Relaxed structures from a DFT study of Mo substituting for Si at the Σ5 (310)[001] symmetric tilt grain boundary in fluorite NiSi2

They can include metastable forms and reference structures, such as a clean host or a free molecule. Learned potentials proposed many of the starting structures, and made any amorphous part.

A slab (1 Mo, 56 Ni and 111 Si atoms), relaxed in r2SCAN with the first 26 atoms held:
168
Lattice="5.3861 8.5162 0 -5.3861 8.5162 0 0 0 37.64" pbc="T T F"
Ni -0.23 6.217 18.13
Ni -0.23 14.733 18.13
Si -4.056 10.479 18.212
Si 1.33 10.479 18.212
Si -1.439 10.577 18.234
Si 3.947 10.577 18.234
Si -1.525 4.531 19.101
Si -1.525 13.046 19.101
Si 1.354 4.805 19.171
Ni -2.628 8.946 19.198
Ni 2.758 8.946 19.198
Si 1.354 13.321 19.171
Ni -4.043 7.02 19.839
Si -1.496 6.996 19.829
Ni 1.343 7.019 19.839
Si 3.89 6.996 19.829
Si 0.082 2.97 19.974
Si 0.082 11.487 19.974
Ni -2.606 5.163 21.07
Ni 2.78 5.162 21.07
Si -3.947 8.991 21.174
Si 1.439 8.991 21.174
Si -1.452 9.127 21.224
Si 3.934 9.127 21.224
Ni 0.034 2.175 22.011
Ni 0.034 10.691 22.011
Si 1.714 3.865 6.816
Si 3.56 10.907 7.336
Si -1.984 10.759 7.407
Si 1.206 11.243 7.357
Si -1.768 5.311 8.03
Si 1.226 13.56 8.039
Ni -0.404 0.8 8.13
Ni -0.183 9.593 8.152
Si 1.738 5.652 8.261
Mo -0.095 3.567 8.72
Si -4.068 7.807 8.829
Si -1.605 7.842 8.773
Si 1.191 7.925 8.847
Si -3.83 10.184 8.833
Si 3.661 7.678 8.855
Ni -2.711 12.235 9.082
Ni 2.573 11.996 9.218
Ni -0.163 6.169 9.719
Ni -0.047 14.667 9.722
Si 1.172 10.38 9.842
Si 3.912 10.256 9.853
Si -1.431 10.5 9.852
Ni -2.815 8.827 10.639
Si -1.506 4.523 10.7
Si 1.268 4.495 10.662
Ni 2.489 8.66 10.714
Si -1.388 13.033 10.651
Si 1.211 12.998 10.671
Si 3.95 7.015 11.389
Si -4.188 7.126 11.393
Si -1.487 7.092 11.39
Ni -0.175 2.812 11.527
Si 1.134 6.995 11.457
Ni -0.097 11.298 11.581
Ni -2.853 5.451 12.344
Si -4.175 9.642 12.287
Si -1.507 9.626 12.329
Si 3.89 9.608 12.315
Ni 2.577 5.383 12.354
Si 1.219 9.588 12.377
Si 1.227 3.645 13.139
Si -1.499 3.692 13.146
Ni -0.161 16.435 13.142
Ni -0.176 7.904 13.164
Si -1.49 12.178 13.166
Si 1.25 12.206 13.18
Si -1.514 6.249 14.035
Si 1.211 6.248 14.015
Si 3.889 6.258 14.028
Ni -2.816 10.488 14.047
Ni 2.582 10.499 14.043
Si 1.192 14.786 14.026
Ni -0.132 4.532 14.803
Si -4.191 8.802 14.83
Ni -0.136 13.054 14.818
Si -1.477 8.79 14.881
Si 1.196 8.798 14.855
Si 3.922 8.798 14.874
Si -1.451 2.846 15.705
Si 1.213 2.855 15.702
Ni -2.875 7.137 15.733
Ni 2.521 7.141 15.725
Si -1.46 11.365 15.701
Si 1.215 11.374 15.703
Ni -0.091 1.14 16.544
Si -1.502 5.408 16.485
Si 1.181 5.405 16.52
Ni -0.096 9.661 16.545
Si -1.505 13.927 16.488
Si 1.181 13.923 16.529
Ni -2.831 12.256 17.335
Ni 2.558 12.255 17.334
Si -1.478 7.993 17.39
Si 3.911 7.995 17.391
Si -4.137 7.94 17.605
Si 1.251 7.939 17.603
Si -4.003 6.657 22.083
Si 1.383 6.657 22.082
Si -1.303 6.675 22.176
Si 4.084 6.674 22.176
Si -1.335 3.992 22.71
Si 1.429 3.997 22.71
Si -1.335 12.508 22.711
Si 1.429 12.514 22.711
Ni -2.645 8.307 23.074
Ni 2.741 8.307 23.073
Ni 0.05 5.704 23.704
Si -4.003 10.021 23.745
Si 1.384 10.021 23.745
Ni 0.05 14.22 23.705
Si -1.296 10.025 23.768
Si 4.09 10.025 23.768
Si -4.013 7.4 24.641
Si 1.373 7.4 24.64
Ni -2.651 11.72 24.561
Ni 2.735 11.72 24.56
Si -1.278 7.414 24.668
Si 4.108 7.414 24.668
Ni 0.054 0.624 25.442
Si -1.29 4.852 25.392
Si 1.382 4.851 25.398
Ni 0.055 9.14 25.442
Si -1.289 13.369 25.393
Si 1.383 13.367 25.398
Si -1.313 2.314 26.28
Si 1.408 2.315 26.28
Ni -2.649 6.517 26.29
Ni 2.737 6.517 26.29
Si -1.313 10.83 26.28
Si 1.408 10.831 26.28
Ni 0.044 3.989 27.087
Si -3.962 8.265 27.103
Si -1.328 8.266 27.103
Si 1.424 8.265 27.103
Si 4.058 8.266 27.103
Ni 0.045 12.505 27.087
Ni -2.642 9.941 27.924
Ni 2.744 9.941 27.924
Si -1.293 5.67 27.983
Si 1.383 5.669 27.982
Si -1.293 14.185 27.982
Si 1.383 14.185 27.983
Ni 0.045 7.41 28.638
Ni 0.045 15.926 28.638
Si -1.333 3.156 28.884
Si 1.426 3.153 28.878
Si -1.333 11.671 28.884
Si 1.426 11.669 28.878
Ni -2.649 4.89 29.619
Ni 2.737 4.89 29.619
Si -3.996 9.033 29.714
Si -1.296 9.034 29.721
Si 1.39 9.033 29.714
Si 4.091 9.035 29.72
Ni 0.049 2.182 30.316
Ni 0.049 10.698 30.316
Si -1.155 6.488 30.468
Si 1.248 6.486 30.468
Si -1.157 15.004 30.467
Si 1.246 15.002 30.469
Ni -2.648 7.996 31.139
Ni 2.738 7.997 31.139

A slab (56 Ni and 112 Si atoms), relaxed in r2SCAN with the first 26 atoms held:
168
Lattice="5.3861 8.5162 0 -5.3861 8.5162 0 0 0 37.64" pbc="T T F"
Ni -0.23 6.217 18.13
Ni -0.23 14.733 18.13
Si -4.056 10.479 18.212
Si 1.33 10.479 18.212
Si -1.439 10.577 18.234
Si 3.947 10.577 18.234
Si -1.525 4.531 19.101
Si -1.525 13.046 19.101
Si 1.354 4.805 19.171
Ni -2.628 8.946 19.198
Ni 2.758 8.946 19.198
Si 1.354 13.321 19.171
Ni -4.043 7.02 19.839
Si -1.496 6.996 19.829
Ni 1.343 7.019 19.839
Si 3.89 6.996 19.829
Si 0.082 2.97 19.974
Si 0.082 11.487 19.974
Ni -2.606 5.163 21.07
Ni 2.78 5.162 21.07
Si -3.947 8.991 21.174
Si 1.439 8.991 21.174
Si -1.452 9.127 21.224
Si 3.934 9.127 21.224
Ni 0.034 2.175 22.011
Ni 0.034 10.691 22.011
Si 2.562 4.29 6.574
Si -1.592 2.58 7.241
Si 1.324 11.096 7.246
Si 0.724 3.29 7.68
Si -0.984 11.817 7.684
Si -1.128 4.883 8.009
Si 0.874 13.405 8.018
Si 2.55 6.082 8.117
Ni -0.114 1.109 8.199
Ni -0.16 9.633 8.202
Si 1.108 7.845 8.88
Si 4.001 7.835 8.885
Si -4.046 7.955 8.881
Si -1.611 7.961 8.881
Ni 2.566 12.037 9.028
Ni -2.823 12.355 9.082
Si 1.252 1.992 9.777
Ni -0.302 6.226 9.798
Si 1.231 10.383 9.802
Si 3.888 10.377 9.804
Si -1.523 10.506 9.785
Ni 0.038 14.739 9.803
Si -1.499 4.466 10.603
Si 1.132 4.571 10.635
Ni 2.552 8.665 10.63
Si 1.238 12.976 10.602
Si -1.396 13.086 10.642
Ni -2.835 8.893 10.77
Si 1.152 7.018 11.417
Si 3.958 7.017 11.41
Si -1.526 7.125 11.444
Ni -0.162 2.775 11.499
Si -4.138 7.126 11.454
Ni -0.095 11.291 11.502
Ni -2.828 5.396 12.321
Si 1.232 9.58 12.325
Si 3.885 9.586 12.307
Ni 2.557 5.386 12.359
Si -4.199 9.648 12.392
Si -1.458 9.655 12.373
Si -1.496 3.675 13.145
Si 1.217 3.667 13.139
Si -1.478 12.184 13.137
Ni -0.146 7.909 13.163
Si 1.236 12.191 13.151
Ni -0.156 16.424 13.164
Si -1.496 6.242 14.016
Si 1.217 6.249 14.026
Si 3.879 6.248 14.032
Ni 2.573 10.484 14.017
Si 1.206 14.76 14.01
Ni -2.813 10.509 14.057
Ni -0.135 4.527 14.805
Ni -0.134 13.044 14.806
Si -4.186 8.8 14.86
Si -1.468 8.798 14.878
Si 1.201 8.795 14.862
Si 3.917 8.792 14.88
Si -1.46 2.843 15.693
Si 1.214 2.864 15.71
Ni -2.862 7.131 15.714
Ni 2.523 7.139 15.74
Si -1.46 11.374 15.711
Si 1.215 11.367 15.691
Ni -0.094 1.146 16.546
Si -1.499 5.405 16.483
Si 1.18 5.404 16.522
Ni -0.096 9.662 16.545
Si -1.499 13.921 16.486
Si 1.181 13.921 16.519
Ni -2.832 12.26 17.343
Ni 2.556 12.251 17.327
Si -1.477 7.991 17.388
Si 3.911 7.997 17.395
Si -4.134 7.936 17.6
Si 1.252 7.94 17.606
Si -4.004 6.657 22.082
Si 1.383 6.656 22.082
Si -1.302 6.675 22.176
Si 4.083 6.675 22.176
Si -1.335 3.992 22.71
Si 1.429 3.998 22.709
Si -1.336 12.508 22.71
Si 1.428 12.514 22.71
Ni -2.646 8.307 23.073
Ni 2.74 8.308 23.073
Ni 0.049 5.703 23.704
Si -4.003 10.021 23.745
Si 1.383 10.021 23.745
Ni 0.049 14.22 23.704
Si -1.297 10.025 23.767
Si 4.089 10.026 23.768
Si -4.014 7.4 24.64
Si 1.372 7.4 24.64
Ni -2.652 11.72 24.56
Ni 2.734 11.721 24.56
Si -1.279 7.413 24.668
Si 4.107 7.414 24.668
Ni 0.053 0.624 25.441
Si -1.29 4.853 25.393
Si 1.382 4.85 25.398
Ni 0.054 9.14 25.441
Si -1.29 13.368 25.392
Si 1.382 13.367 25.398
Si -1.314 2.314 26.279
Si 1.407 2.315 26.279
Ni -2.65 6.517 26.29
Ni 2.736 6.516 26.289
Si -1.314 10.83 26.279
Si 1.407 10.831 26.279
Ni 0.044 3.989 27.086
Si -3.963 8.265 27.102
Si -1.329 8.266 27.103
Si 1.423 8.265 27.102
Si 4.057 8.266 27.103
Ni 0.044 12.505 27.086
Ni -2.644 9.941 27.923
Ni 2.742 9.941 27.923
Si -1.294 5.669 27.982
Si 1.382 5.669 27.982
Si -1.294 14.186 27.982
Si 1.382 14.185 27.982
Ni 0.044 7.41 28.637
Ni 0.044 15.926 28.637
Si -1.334 3.155 28.884
Si 1.425 3.153 28.878
Si -1.334 11.672 28.883
Si 1.425 11.669 28.878
Ni -2.65 4.89 29.618
Ni 2.736 4.89 29.618
Si -3.997 9.033 29.713
Si -1.296 9.034 29.72
Si 1.389 9.033 29.714
Si 4.09 9.034 29.72
Ni 0.048 2.181 30.315
Ni 0.048 10.698 30.315
Si -1.157 6.488 30.467
Si 1.246 6.486 30.468
Si -1.157 15.004 30.467
Si 1.246 15.002 30.468
Ni -2.649 7.997 31.139
Ni 2.737 7.997 31.139

A slab (1 Mo, 56 Ni and 111 Si atoms), relaxed in r2SCAN with the first 26 atoms held:
168
Lattice="5.3861 8.5162 0 -5.3861 8.5162 0 0 0 37.64" pbc="T T F"
Ni -0.23 6.217 18.13
Ni -0.23 14.733 18.13
Si -4.056 10.479 18.212
Si 1.33 10.479 18.212
Si -1.439 10.577 18.234
Si 3.947 10.577 18.234
Si -1.525 4.531 19.101
Si -1.525 13.046 19.101
Si 1.354 4.805 19.171
Ni -2.628 8.946 19.198
Ni 2.758 8.946 19.198
Si 1.354 13.321 19.171
Ni -4.043 7.02 19.839
Si -1.496 6.996 19.829
Ni 1.343 7.019 19.839
Si 3.89 6.996 19.829
Si 0.082 2.97 19.974
Si 0.082 11.487 19.974
Ni -2.606 5.163 21.07
Ni 2.78 5.162 21.07
Si -3.947 8.991 21.174
Si 1.439 8.991 21.174
Si -1.452 9.127 21.224
Si 3.934 9.127 21.224
Ni 0.034 2.175 22.011
Ni 0.034 10.691 22.011
Si 2.514 4.291 6.486
Si 1.202 2.523 7.224
Si -2.807 4.869 7.201
Si 1.159 11.505 7.403
Si -0.997 3.407 7.613
Si -1.055 11.849 7.686
Ni -0.198 1.115 8.134
Si 0.87 4.963 8.072
Ni -0.051 9.692 8.137
Si -1.358 7.98 8.707
Si -4.364 7.909 8.776
Si 3.777 7.932 8.898
Si 1.335 7.978 8.878
Ni -2.869 12.067 8.999
Ni 2.639 12.043 9.153
Mo -2.825 6.226 9.621
Ni 0.012 6.273 9.748
Si -1.479 10.388 9.749
Si -4.187 10.38 9.779
Si 1.233 10.433 9.82
Si 3.929 10.375 9.836
Ni -0.246 14.772 9.845
Si 1.062 12.947 10.535
Si -1.316 4.462 10.6
Si 1.243 4.496 10.613
Si -1.503 13.012 10.57
Ni -2.831 8.773 10.673
Ni 2.55 8.793 10.803
Si -1.388 7.114 11.44
Ni -0.062 2.767 11.531
Si -4.247 7.105 11.482
Si 1.227 7.071 11.462
Si 3.867 7.062 11.469
Ni -0.182 11.278 11.518
Ni -2.817 5.406 12.311
Si -1.495 9.595 12.333
Ni 2.546 5.361 12.355
Si -4.146 9.587 12.352
Si 1.191 9.644 12.386
Si 3.917 9.656 12.373
Si -1.484 3.685 13.118
Si -1.492 12.182 13.148
Si 1.219 12.21 13.107
Si 1.242 3.655 13.182
Ni -0.137 7.916 13.189
Ni -0.165 16.446 13.188
Si -1.505 6.241 14.013
Si 1.206 6.237 14.021
Si 3.881 6.24 14.023
Ni -2.805 10.476 14.045
Ni 2.564 10.53 14.048
Si 1.219 14.762 13.997
Ni -0.144 4.525 14.809
Ni -0.128 13.051 14.799
Si -4.183 8.791 14.875
Si -1.466 8.786 14.89
Si 1.212 8.813 14.87
Si 3.902 8.814 14.888
Si -1.463 2.858 15.712
Si 1.212 2.853 15.697
Ni -2.862 7.124 15.725
Ni 2.522 7.135 15.72
Si -1.451 11.368 15.695
Si 1.21 11.386 15.705
Ni -0.1 1.148 16.547
Si -1.504 5.402 16.489
Si 1.18 5.404 16.521
Ni -0.092 9.665 16.549
Si -1.498 13.923 16.481
Si 1.181 13.917 16.523
Ni -2.829 12.254 17.327
Ni 2.551 12.255 17.344
Si -1.475 7.993 17.391
Si 3.909 7.991 17.394
Si -4.136 7.937 17.599
Si 1.25 7.937 17.603
Si -4.002 6.657 22.083
Si 1.383 6.657 22.083
Si -1.303 6.675 22.177
Si 4.083 6.675 22.176
Si -1.335 3.992 22.71
Si 1.429 3.997 22.71
Si -1.335 12.508 22.71
Si 1.429 12.514 22.71
Ni -2.645 8.308 23.074
Ni 2.74 8.308 23.073
Ni 0.05 5.703 23.705
Si -4.003 10.022 23.745
Si 1.383 10.022 23.745
Ni 0.05 14.22 23.704
Si -1.296 10.026 23.768
Si 4.09 10.026 23.768
Si -4.014 7.401 24.64
Si 1.372 7.4 24.64
Ni -2.651 11.72 24.56
Ni 2.735 11.72 24.56
Si -1.278 7.414 24.668
Si 4.108 7.414 24.668
Ni 0.054 0.624 25.442
Si -1.29 4.852 25.393
Si 1.382 4.851 25.398
Ni 0.054 9.14 25.442
Si -1.29 13.369 25.392
Si 1.382 13.367 25.397
Si -1.313 2.315 26.279
Si 1.408 2.315 26.28
Ni -2.649 6.517 26.29
Ni 2.737 6.517 26.29
Si -1.313 10.831 26.279
Si 1.408 10.831 26.28
Ni 0.044 3.989 27.087
Si -3.963 8.266 27.103
Si -1.329 8.266 27.103
Si 1.424 8.266 27.103
Si 4.057 8.266 27.103
Ni 0.044 12.506 27.086
Ni -2.643 9.941 27.924
Ni 2.743 9.942 27.924
Si -1.293 5.67 27.983
Si 1.383 5.669 27.982
Si -1.293 14.186 27.982
Si 1.383 14.186 27.982
Ni 0.045 7.41 28.637
Ni 0.044 15.927 28.638
Si -1.333 3.156 28.884
Si 1.426 3.153 28.878
Si -1.333 11.672 28.884
Si 1.426 11.669 28.878
Ni -2.649 4.89 29.619
Ni 2.737 4.89 29.619
Si -3.997 9.033 29.714
Si -1.296 9.034 29.721
Si 1.389 9.033 29.714
Si 4.09 9.035 29.72
Ni 0.049 2.182 30.316
Ni 0.049 10.698 30.315
Si -1.156 6.488 30.467
Si 1.247 6.486 30.468
Si -1.157 15.004 30.467
Si 1.246 15.002 30.468
Ni -2.649 7.996 31.139
Ni 2.737 7.997 31.139

A slab (1 Mo, 56 Ni and 111 Si atoms), relaxed in r2SCAN with the first 26 atoms held:
168
Lattice="5.3861 8.5162 0 -5.3861 8.5162 0 0 0 37.64" pbc="T T F"
Ni -0.23 6.217 18.13
Ni -0.23 14.733 18.13
Si -4.056 10.479 18.212
Si 1.33 10.479 18.212
Si -1.439 10.577 18.234
Si 3.947 10.577 18.234
Si -1.525 4.531 19.101
Si -1.525 13.046 19.101
Si 1.354 4.805 19.171
Ni -2.628 8.946 19.198
Ni 2.758 8.946 19.198
Si 1.354 13.321 19.171
Ni -4.043 7.02 19.839
Si -1.496 6.996 19.829
Ni 1.343 7.019 19.839
Si 3.89 6.996 19.829
Si 0.082 2.97 19.974
Si 0.082 11.487 19.974
Ni -2.606 5.163 21.07
Ni 2.78 5.162 21.07
Si -3.947 8.991 21.174
Si 1.439 8.991 21.174
Si -1.452 9.127 21.224
Si 3.934 9.127 21.224
Ni 0.034 2.175 22.011
Ni 0.034 10.691 22.011
Si 2.575 12.773 6.517
Si 1.64 2.716 7.016
Si 1.136 11.119 7.323
Si -1.384 11.362 7.289
Si -0.901 3.452 7.761
Si 1.054 4.847 7.912
Si -1.197 13.634 8.008
Ni 0.158 1.375 8.082
Ni -0.192 9.579 8.141
Si 1.311 13.974 8.137
Si -4.054 7.971 8.787
Si 1.146 7.991 8.838
Si -1.586 7.884 8.895
Ni 2.506 12.137 8.997
Ni -2.76 12.001 9.118
Mo 2.479 6.126 9.561
Si 3.929 10.347 9.682
Ni -0.222 6.22 9.814
Si -1.456 10.339 9.841
Si 1.217 10.424 9.769
Ni -0.058 14.669 9.813
Si -4.132 10.411 9.895
Si 1.102 4.419 10.61
Si -1.504 4.475 10.581
Si 1.232 12.992 10.647
Ni 2.521 8.773 10.672
Si -1.371 12.927 10.665
Ni -2.842 8.721 10.758
Si 3.978 7.14 11.402
Ni -0.167 2.765 11.514
Si -4.188 7.042 11.468
Si -1.503 7.02 11.46
Si 1.127 7.115 11.495
Ni -0.09 11.254 11.528
Ni 2.566 5.403 12.299
Si 3.884 9.598 12.3
Ni -2.841 5.343 12.364
Si -4.186 9.618 12.371
Si -1.488 9.612 12.363
Si 1.233 9.573 12.366
Si 1.218 3.683 13.13
Si -1.487 12.191 13.14
Si -1.49 3.651 13.153
Ni -0.181 7.914 13.204
Si 1.229 12.156 13.179
Ni -0.144 16.44 13.183
Si -1.514 6.227 14.031
Si 1.213 6.239 14.002
Si 3.882 6.247 13.993
Ni -2.823 10.517 14.039
Ni 2.582 10.469 14.04
Si 1.205 14.759 14.025
Ni -0.13 4.526 14.806
Ni -0.144 13.045 14.807
Si -4.181 8.807 14.872
Si -1.488 8.809 14.895
Si 1.2 8.786 14.874
Si 3.922 8.785 14.887
Si -1.455 2.844 15.697
Si 1.212 2.86 15.707
Ni -2.867 7.135 15.729
Ni 2.527 7.119 15.718
Si -1.465 11.369 15.709
Si 1.212 11.368 15.697
Si -1.5 5.406 16.484
Si 1.182 5.399 16.524
Ni -0.098 9.666 16.547
Si -1.501 13.918 16.486
Si 1.176 13.919 16.521
Ni -0.093 1.146 16.553
Ni -2.832 12.252 17.341
Ni 2.556 12.254 17.326
Si -1.478 7.992 17.395
Si 3.909 7.99 17.389
Si -4.137 7.937 17.606
Si 1.25 7.936 17.597
Si -4.003 6.657 22.083
Si 1.384 6.657 22.083
Si -1.303 6.675 22.176
Si 4.083 6.675 22.177
Si -1.335 3.992 22.71
Si 1.429 3.997 22.71
Si -1.335 12.508 22.71
Si 1.429 12.513 22.71
Ni -2.645 8.308 23.073
Ni 2.741 8.308 23.074
Ni 0.05 5.704 23.704
Si -4.003 10.022 23.745
Si 1.383 10.022 23.745
Ni 0.05 14.219 23.704
Si -1.296 10.026 23.768
Si 4.09 10.025 23.768
Si -4.013 7.4 24.64
Si 1.372 7.401 24.64
Ni -2.651 11.72 24.56
Ni 2.735 11.72 24.56
Si -1.279 7.414 24.668
Si 4.108 7.413 24.668
Ni 0.055 0.623 25.441
Si -1.29 4.853 25.393
Si 1.382 4.851 25.398
Ni 0.054 9.14 25.442
Si -1.29 13.369 25.393
Si 1.382 13.367 25.398
Si -1.313 2.314 26.279
Si 1.407 2.315 26.28
Ni -2.649 6.517 26.289
Ni 2.737 6.517 26.29
Si -1.314 10.831 26.28
Si 1.407 10.832 26.279
Ni 0.044 3.989 27.086
Si -3.963 8.265 27.103
Si -1.329 8.266 27.103
Si 1.423 8.266 27.102
Si 4.057 8.266 27.103
Ni 0.044 12.505 27.086
Ni -2.643 9.941 27.924
Ni 2.743 9.941 27.923
Si -1.293 5.67 27.982
Si 1.383 5.669 27.982
Si -1.293 14.186 27.982
Si 1.383 14.185 27.982
Ni 0.044 7.41 28.637
Ni 0.044 15.926 28.637
Si -1.334 3.156 28.884
Si 1.426 3.153 28.878
Si -1.334 11.672 28.884
Si 1.426 11.669 28.878
Ni -2.649 4.89 29.619
Ni 2.737 4.89 29.618
Si -3.997 9.033 29.714
Si -1.296 9.034 29.72
Si 1.389 9.033 29.713
Si 4.09 9.034 29.72
Ni 0.048 2.181 30.315
Ni 0.049 10.697 30.315
Si -1.156 6.488 30.467
Si 1.247 6.486 30.468
Si -1.157 15.004 30.467
Si 1.246 15.002 30.468
Ni -2.649 7.996 31.139
Ni 2.737 7.997 31.139

A slab (1 Mo, 56 Ni and 111 Si atoms), relaxed in r2SCAN with the first 26 atoms held:
168
Lattice="5.3861 8.5162 0 -5.3861 8.5162 0 0 0 37.64" pbc="T T F"
Ni -0.23 6.217 18.13
Ni -0.23 14.733 18.13
Si -4.056 10.479 18.212
Si 1.33 10.479 18.212
Si -1.439 10.577 18.234
Si 3.947 10.577 18.234
Si -1.525 4.531 19.101
Si -1.525 13.046 19.101
Si 1.354 4.805 19.171
Ni -2.628 8.946 19.198
Ni 2.758 8.946 19.198
Si 1.354 13.321 19.171
Ni -4.043 7.02 19.839
Si -1.496 6.996 19.829
Ni 1.343 7.019 19.839
Si 3.89 6.996 19.829
Si 0.082 2.97 19.974
Si 0.082 11.487 19.974
Ni -2.606 5.163 21.07
Ni 2.78 5.162 21.07
Si -3.947 8.991 21.174
Si 1.439 8.991 21.174
Si -1.452 9.127 21.224
Si 3.934 9.127 21.224
Ni 0.034 2.175 22.011
Ni 0.034 10.691 22.011
Si 1.727 3.774 6.768
Si 3.564 10.906 7.311
Si -1.592 11.053 7.389
Si 1.175 11.271 7.377
Si -1.814 5.386 8.039
Si 1.179 13.614 8.053
Ni -0.312 0.91 8.215
Si 1.593 5.55 8.212
Ni -0.176 9.525 8.188
Mo -0.134 3.642 8.686
Si -1.649 7.845 8.793
Si 1.29 7.867 8.794
Si 3.741 7.767 8.873
Si -4.093 7.905 8.869
Ni -2.746 12.132 9.035
Ni 2.53 12.019 9.194
Si -4.115 10.308 9.641
Ni -0.065 14.701 9.733
Ni -0.174 6.187 9.771
Si 3.822 10.283 9.844
Si -1.465 10.444 9.845
Si 1.156 10.366 9.849
Si 1.29 4.547 10.634
Si -1.42 13.035 10.593
Si -1.52 4.515 10.684
Ni 2.486 8.671 10.732
Ni -2.791 8.774 10.732
Si 1.182 13.009 10.669
Ni -0.114 2.778 11.431
Si 3.941 7.021 11.397
Si -4.187 7.082 11.418
Si -1.467 7.067 11.448
Si 1.14 7.015 11.47
Ni -0.125 11.303 11.559
Ni 2.576 5.382 12.342
Si -4.167 9.629 12.329
Si 3.895 9.612 12.311
Ni -2.842 5.414 12.351
Si -1.481 9.624 12.372
Si 1.205 9.597 12.377
Si -1.471 3.668 13.114
Si 1.228 3.652 13.122
Ni -0.153 16.444 13.144
Ni -0.161 7.908 13.198
Si -1.491 12.188 13.157
Si 1.236 12.196 13.172
Si -1.511 6.248 14.041
Si 1.219 6.245 14.018
Si 3.89 6.26 14.022
Ni -2.826 10.5 14.049
Ni 2.593 10.504 14.025
Si 1.201 14.782 14.024
Ni -0.132 4.523 14.783
Ni -0.136 13.06 14.812
Si -4.189 8.8 14.855
Si -1.481 8.798 14.89
Si 1.211 8.803 14.866
Si 3.92 8.799 14.877
Si -1.452 2.848 15.704
Si 1.209 2.858 15.707
Ni -2.871 7.137 15.736
Ni 2.527 7.137 15.726
Si -1.462 11.375 15.701
Si 1.222 11.379 15.692
Ni -0.096 1.142 16.547
Si -1.499 5.404 16.479
Si 1.181 5.403 16.514
Ni -0.093 9.673 16.539
Si -1.502 13.925 16.49
Si 1.182 13.922 16.53
Ni -2.833 12.257 17.337
Ni 2.558 12.255 17.332
Si -1.473 7.997 17.393
Si 3.912 7.993 17.394
Si -4.138 7.939 17.607
Si 1.251 7.94 17.6
Si -4.003 6.657 22.083
Si 1.384 6.657 22.082
Si -1.303 6.675 22.176
Si 4.083 6.675 22.176
Si -1.335 3.992 22.71
Si 1.429 3.997 22.71
Si -1.335 12.508 22.711
Si 1.429 12.514 22.71
Ni -2.646 8.308 23.073
Ni 2.74 8.307 23.073
Ni 0.05 5.703 23.704
Si -4.003 10.022 23.745
Si 1.383 10.022 23.745
Ni 0.05 14.22 23.704
Si -1.296 10.025 23.768
Si 4.09 10.025 23.768
Si -4.013 7.401 24.64
Si 1.373 7.401 24.641
Ni -2.651 11.72 24.561
Ni 2.735 11.72 24.561
Si -1.278 7.414 24.668
Si 4.108 7.414 24.668
Ni 0.054 0.624 25.442
Si -1.29 4.853 25.392
Si 1.382 4.851 25.398
Ni 0.054 9.14 25.442
Si -1.29 13.369 25.393
Si 1.383 13.367 25.398
Si -1.313 2.315 26.279
Si 1.408 2.315 26.28
Ni -2.649 6.517 26.289
Ni 2.737 6.517 26.29
Si -1.313 10.831 26.28
Si 1.408 10.831 26.28
Ni 0.044 3.99 27.087
Si -3.963 8.266 27.103
Si -1.329 8.266 27.103
Si 1.424 8.266 27.103
Si 4.058 8.266 27.103
Ni 0.045 12.506 27.086
Ni -2.643 9.941 27.924
Ni 2.744 9.942 27.924
Si -1.293 5.67 27.983
Si 1.383 5.669 27.982
Si -1.293 14.186 27.982
Si 1.383 14.186 27.982
Ni 0.045 7.41 28.638
Ni 0.045 15.926 28.638
Si -1.333 3.156 28.884
Si 1.426 3.153 28.878
Si -1.333 11.672 28.884
Si 1.426 11.669 28.878
Ni -2.649 4.89 29.619
Ni 2.737 4.89 29.618
Si -3.996 9.033 29.714
Si -1.296 9.034 29.72
Si 1.39 9.033 29.714
Si 4.09 9.035 29.72
Ni 0.049 2.182 30.316
Ni 0.049 10.698 30.315
Si -1.156 6.488 30.467
Si 1.248 6.486 30.468
Si -1.157 15.004 30.467
Si 1.247 15.002 30.468
Ni -2.648 7.996 31.139
Ni 2.738 7.998 31.139
